Relaxed structures from a DFT study of a free-standing (110) film of 6 cation layers cut from rutile (P42/mnm) TiO2; 2×1 cell, bare, doped with 2 Y for Ti and 1 O vacancy per 38 Å² cell

They can include metastable forms, forms that only their symmetry keeps from distorting, and reference structures, such as a clean host or a free molecule. Many lattices were held, and may come from another functional. Learned potentials proposed many of the starting structures, and made any amorphous part.

A film (47 O, 22 Ti and 2 Y atoms), relaxed in r2SCAN+rVV10:
71
Lattice="5.9013 0 0 0 6.4826 0 0 0 33.1" pbc="T T F"
O 0.081 3.171 7.021
O 3.032 3.17 7.021
Ti 1.556 3.17 8.081
Ti 4.507 3.17 8.081
O 1.556 1.148 8.169
O 4.509 1.148 8.169
O 1.556 5.192 8.172
O 4.509 5.192 8.172
Ti 0.082 6.411 8.502
Ti 3.033 6.412 8.508
O 0.082 3.17 9.57
O 3.032 3.17 9.57
O 0.082 6.415 10.298
O 3.033 6.415 10.298
Ti 0.082 3.165 11.397
Ti 3.032 3.166 11.4
O 1.558 1.886 11.558
O 4.509 1.886 11.558
O 1.557 4.461 11.556
O 4.507 4.461 11.556
Ti 1.549 6.404 11.691
Ti 4.517 6.404 11.692
O 0.082 6.414 12.846
O 3.032 6.416 12.849
O 0.082 3.179 13.558
O 3.032 3.178 13.561
O 1.56 1.194 14.829
O 4.505 1.194 14.827
Ti 1.55 3.18 14.764
Ti 4.509 3.18 14.76
O 1.562 5.163 14.832
O 4.504 5.163 14.83
Ti 3.034 6.424 14.882
Ti 0.083 6.417 14.981
O 0.083 3.179 16.104
O 3.034 3.178 16.116
O 0.081 6.42 16.83
O 3.036 6.426 16.82
Ti 0.076 3.184 18.046
Ti 3.032 3.178 18.025
O 1.562 1.904 18.085
O 4.509 1.905 18.092
O 1.559 4.461 18.084
O 4.51 4.458 18.091
Ti 1.614 6.422 18.123
Ti 4.449 6.423 18.131
O 3.031 6.412 19.345
O 0.083 6.439 19.365
O 0.101 3.188 20.039
O 3.024 3.178 20.09
Ti 1.485 3.206 21.244
Ti 0.073 6.462 21.176
O 4.489 1.187 21.422
O 1.506 5.174 21.422
O 4.559 5.179 21.45
O 1.546 1.19 21.453
Ti 4.38 3.191 21.464
Ti 3.026 6.406 21.693
O 0.068 3.08 22.554
O 3.057 3.271 22.704
O 3.054 6.351 23.468
O 5.687 1.035 24.199
O 0.712 4.749 24.255
Ti 0.227 2.88 24.439
Y 2.951 4.558 24.888
Y 3.447 1.197 25.199
O 1.796 2.672 25.349
Ti 0.276 6.136 25.285
O 4.593 3.108 25.371
O 4.542 5.909 26.014
O 1.889 6.268 26.079

A film (47 O, 22 Ti and 2 Y atoms), relaxed in r2SCAN+rVV10:
71
Lattice="5.9013 0 0 0 6.4826 0 0 0 33" pbc="T T F"
O 0.086 3.131 6.978
O 3.037 3.131 6.978
Ti 1.562 3.131 8.038
Ti 4.512 3.131 8.038
O 1.561 1.109 8.127
O 4.513 1.109 8.127
O 1.561 5.153 8.127
O 4.513 5.153 8.127
Ti 0.086 6.373 8.457
Ti 3.037 6.372 8.463
O 0.086 3.131 9.525
O 3.037 3.131 9.526
O 0.086 6.373 10.253
O 3.037 6.373 10.253
Ti 0.087 3.133 11.353
Ti 3.037 3.133 11.356
O 1.562 1.844 11.512
O 4.512 1.844 11.512
O 1.561 4.42 11.511
O 4.512 4.42 11.511
Ti 1.552 6.375 11.644
Ti 4.52 6.375 11.644
O 0.086 6.373 12.8
O 3.036 6.373 12.803
O 0.087 3.133 13.51
O 3.037 3.134 13.514
Ti 1.556 3.136 14.717
Ti 4.517 3.136 14.715
O 1.566 1.149 14.782
O 4.508 1.15 14.781
O 1.565 5.118 14.782
O 4.509 5.119 14.781
Ti 3.042 6.378 14.832
Ti 0.091 6.375 14.931
O 0.087 3.133 16.057
O 3.038 3.134 16.069
O 0.084 6.376 16.78
O 3.039 6.37 16.771
O 1.564 1.852 18.036
O 4.513 1.854 18.043
Ti 0.083 3.128 18.005
Ti 3.038 3.134 17.976
O 1.563 4.41 18.037
O 4.512 4.408 18.045
Ti 1.617 6.371 18.069
Ti 4.451 6.372 18.081
O 0.086 6.36 19.313
O 3.033 6.381 19.295
O 0.103 3.124 19.994
O 3.03 3.137 20.042
Ti 0.08 6.344 21.122
Ti 1.485 3.122 21.217
O 1.497 1.139 21.404
O 4.54 1.135 21.368
Ti 4.377 3.112 21.4
O 1.555 5.124 21.369
O 4.51 5.126 21.404
Ti 3.032 6.383 21.638
O 0.086 3.221 22.511
O 3.054 3.051 22.652
O 3.023 6.423 23.415
O 5.419 1.498 24.201
O 0.437 5.211 24.175
Ti 5.897 3.366 24.406
Y 3.172 1.69 24.862
Y 2.68 5.049 25.127
Ti 5.858 0.117 25.246
O 1.536 3.138 25.33
O 4.333 3.572 25.322
O 1.591 0.331 25.982
O 4.237 6.46 26.022

A film (47 O, 22 Ti and 2 Y atoms), relaxed in r2SCAN+rVV10:
71
Lattice="5.9013 0 0 0 6.4826 0 0 0 33.1" pbc="T T F"
O 0.104 3.133 6.991
O 3.055 3.133 6.991
O 1.578 1.111 8.138
O 4.531 1.111 8.138
Ti 1.579 3.133 8.051
Ti 4.53 3.133 8.051
O 1.579 5.154 8.139
O 4.531 5.154 8.139
Ti 0.104 6.374 8.468
Ti 3.055 6.374 8.473
O 0.104 3.133 9.538
O 3.055 3.132 9.538
O 0.105 6.375 10.263
O 3.055 6.375 10.263
Ti 0.104 3.129 11.367
Ti 3.054 3.129 11.368
O 1.581 1.845 11.523
O 4.531 1.846 11.524
O 1.58 4.422 11.522
O 4.53 4.422 11.522
Ti 1.571 6.369 11.653
Ti 4.538 6.368 11.653
O 0.105 6.374 12.808
O 3.055 6.375 12.812
O 0.106 3.136 13.523
O 3.056 3.137 13.525
Ti 1.578 3.136 14.733
Ti 4.533 3.135 14.724
O 1.584 1.152 14.789
O 4.527 1.152 14.789
O 1.584 5.121 14.79
O 4.528 5.121 14.79
Ti 3.056 6.367 14.839
Ti 0.105 6.388 14.933
O 0.105 3.136 16.069
O 3.056 3.136 16.083
O 0.106 6.377 16.785
O 3.056 6.377 16.775
O 4.531 1.857 18.049
Ti 0.117 3.131 18.006
Ti 3.061 3.136 18.006
O 4.53 4.414 18.05
O 1.583 1.859 18.052
O 1.582 4.412 18.053
Ti 1.64 6.374 18.079
Ti 4.478 6.374 18.076
O 0.108 6.378 19.309
O 3.055 6.376 19.298
O 0.103 3.135 20.001
O 3.071 3.134 20.074
Ti 0.102 6.379 21.119
Ti 4.645 3.136 21.205
O 1.555 1.145 21.388
O 4.56 1.145 21.364
O 1.553 5.123 21.388
O 4.563 5.123 21.365
Ti 1.74 3.136 21.47
Ti 3.055 6.375 21.598
O 0.143 3.128 22.534
O 3.057 3.139 22.737
O 2.989 6.372 23.364
O 5.384 1.286 24.135
O 5.381 4.954 24.135
Ti 5.797 3.119 24.45
Y 3.054 4.779 24.941
Y 3.053 1.458 24.959
O 1.511 3.119 25.223
Ti 5.769 6.36 25.187
O 4.331 3.121 25.599
O 1.588 6.357 25.74
O 4.223 6.359 26.109

A film (47 O, 22 Ti and 2 Y atoms), relaxed in r2SCAN+rVV10:
71
Lattice="5.9013 0 0 0 6.4826 0 0 0 33.9" pbc="T T F"
O 2.782 3.087 7.013
O 5.733 3.088 7.01
Ti 1.305 3.087 8.07
Ti 4.26 3.087 8.07
O 1.307 1.066 8.175
O 4.258 1.066 8.174
O 1.307 5.108 8.175
O 4.258 5.108 8.175
Ti 2.783 6.328 8.513
Ti 5.733 6.328 8.515
O 2.782 3.087 9.554
O 5.733 3.087 9.564
O 2.784 6.329 10.303
O 5.733 6.329 10.305
Ti 2.783 3.09 11.368
Ti 5.73 3.09 11.396
O 1.31 1.802 11.554
O 4.255 1.803 11.555
O 1.31 4.373 11.554
O 4.255 4.373 11.555
Ti 1.309 6.332 11.703
Ti 4.258 6.332 11.707
O 2.783 6.33 12.857
O 5.735 6.33 12.855
O 2.774 3.086 13.555
O 5.733 3.087 13.561
Ti 1.266 3.085 14.677
O 1.306 1.109 14.837
O 4.263 1.106 14.847
Ti 4.141 3.085 14.825
O 1.307 5.064 14.835
O 4.263 5.067 14.845
Ti 2.786 6.323 14.97
Ti 5.748 6.328 14.961
O 2.824 3.089 16.145
O 5.741 3.087 16.115
O 2.772 6.336 16.831
O 5.77 6.33 16.837
Ti 5.77 3.106 17.89
Ti 4.264 6.45 18.032
O 1.301 4.338 18.126
O 1.293 1.822 18.229
O 4.298 1.834 18.162
Ti 2.772 3.084 18.234
O 4.327 4.332 18.274
Ti 1.297 6.32 18.353
O 2.853 6.233 19.328
O 5.682 6.244 19.379
O 2.803 3.206 20.112
Y 4.22 4.906 20.682
O 5.877 3.415 20.785
Ti 1.549 3.261 21.537
O 4.103 0.293 21.801
O 1.499 1.401 21.87
O 2.226 5.005 21.935
Ti 2.494 0.108 22.751
Y 5.375 1.502 23.031
O 3.748 3.133 23.321
O 0.769 3.374 23.434
O 0.987 0.178 24.129
O 3.683 0.253 24.297
Ti 3.684 3.352 25.045
Ti 0.786 3.524 25.175
O 5.213 2.105 25.364
O 5.126 4.62 25.522
O 2.264 4.667 25.453
O 2.196 2.216 25.622
Ti 2.116 0.243 25.749
Ti 5.016 0.082 25.832
O 0.669 0.139 26.803
O 3.632 0.157 26.89

A film (47 O, 22 Ti and 2 Y atoms), relaxed in r2SCAN+rVV10:
71
Lattice="5.9013 0 0 0 6.4826 0 0 0 33.7" pbc="T T F"
O 0.301 3.325 7.021
O 3.249 3.326 7.022
Ti 1.775 3.329 8.079
Ti 4.727 3.329 8.077
O 1.775 1.312 8.242
O 4.726 1.311 8.236
O 1.775 5.347 8.231
O 4.726 5.347 8.226
Ti 0.299 0.087 8.588
Ti 3.252 0.086 8.594
O 0.295 3.333 9.568
O 3.251 3.332 9.571
O 0.294 0.076 10.376
O 3.26 0.074 10.377
Ti 0.295 3.318 11.372
Ti 3.247 3.318 11.374
O 1.773 2.041 11.577
O 4.723 2.04 11.593
O 1.775 4.6 11.596
O 4.721 4.601 11.615
Ti 1.773 0.075 11.795
Ti 4.739 0.077 11.818
O 0.319 0.08 12.938
O 3.244 0.1 12.96
O 0.296 3.294 13.545
O 3.21 3.298 13.586
Ti 1.688 3.24 14.659
Ti 4.656 3.41 14.756
O 4.745 5.318 14.877
O 1.761 1.348 15.007
O 4.785 1.355 15.019
Ti 3.313 0.168 15.137
O 1.812 5.237 15.083
Ti 0.31 0.063 15.317
O 0.264 3.406 16.105
O 3.435 3.335 16.23
O 3.316 6.474 16.927
O 0.381 6.347 17.089
Y 1.949 4.72 17.396
Ti 4.984 3.237 17.674
O 4.665 1.664 18.448
O 3.979 4.493 18.529
O 0.702 3.386 18.556
Ti 4.069 6.368 18.82
Y 0.832 1.436 19.553
O 2.479 6.458 19.592
O 5.325 6.315 20.189
O 2.313 2.906 20.853
O 5.388 2.905 20.912
Ti 3.838 3.007 21.873
O 0.949 1.012 21.988
O 3.833 1.034 22.131
Ti 0.908 3.138 22.11
O 0.935 4.979 22.106
O 3.826 4.957 22.057
Ti 5.309 6.259 22.19
Ti 2.405 6.268 22.361
O 2.406 2.997 23.411
O 5.314 3.003 23.413
O 2.38 6.255 24.123
O 5.341 6.252 24.089
Ti 2.388 3.001 25.199
Ti 5.33 3.004 25.193
O 0.909 1.782 25.526
O 3.858 1.782 25.535
O 0.91 4.229 25.514
O 3.857 4.229 25.524
Ti 0.885 6.247 25.603
Ti 3.874 6.246 25.608
O 2.382 6.243 26.644
O 5.333 6.242 26.679

A film (47 O, 22 Ti and 2 Y atoms), relaxed in r2SCAN+rVV10:
71
Lattice="5.9013 0 0 0 6.4826 0 0 0 33.8" pbc="T T F"
O 0.51 3.804 7.005
O 3.457 3.803 7.001
Ti 1.98 3.814 8.06
Ti 4.928 3.815 8.06
O 4.942 5.836 8.15
O 1.987 1.798 8.192
O 4.925 1.798 8.192
O 1.97 5.834 8.152
Ti 0.504 0.584 8.514
Ti 3.45 0.552 8.508
O 3.48 3.864 9.549
O 0.51 3.806 9.561
O 3.437 0.501 10.29
O 0.501 0.559 10.304
O 2.026 2.505 11.427
Ti 0.537 3.74 11.375
Ti 3.456 3.792 11.368
Ti 4.908 0.443 11.631
O 4.923 2.534 11.62
O 1.96 5.094 11.628
O 4.97 5.068 11.6
Ti 1.948 0.553 11.801
O 3.469 0.712 12.831
O 0.418 0.648 12.873
O 0.733 3.389 13.504
O 3.478 3.805 13.486
Y 4.906 2.206 14.29
Ti 2.085 3.8 14.566
O 1.565 5.533 15.154
O 4.122 0.116 15.27
O 2.871 2.434 15.653
O 0.547 1.216 15.894
O 5.426 3.936 15.892
Ti 5.616 5.773 15.879
Ti 2.36 0.6 15.98
O 2.574 6.259 17.582
O 5.551 6.042 17.692
Y 5.595 2.848 17.842
O 3.978 1.598 18.721
O 1.286 4.174 18.697
O 3.963 4.184 18.722
O 1.263 1.591 18.801
Ti 4.073 6.099 19.009
Ti 2.632 2.88 19.13
Ti 1.148 6.112 19.052
O 2.615 6.092 20.231
O 5.547 6.131 20.213
O 2.621 2.899 20.987
O 5.563 2.896 21.027
Ti 1.088 2.883 22.145
O 1.143 0.931 22.248
Ti 4.143 2.885 22.155
O 4.083 0.931 22.255
O 1.137 4.846 22.26
O 4.09 4.846 22.269
Ti 2.613 6.123 22.428
Ti 5.562 6.129 22.417
O 2.612 2.888 23.545
O 5.569 2.882 23.549
O 5.565 6.139 24.244
O 2.612 6.133 24.253
Ti 2.614 2.893 25.318
Ti 5.565 2.889 25.354
O 1.135 1.671 25.668
O 4.093 1.671 25.666
O 1.133 4.113 25.662
O 4.095 4.113 25.659
Ti 1.138 6.133 25.741
Ti 4.089 6.133 25.741
O 2.614 6.132 26.799
O 5.564 6.132 26.799
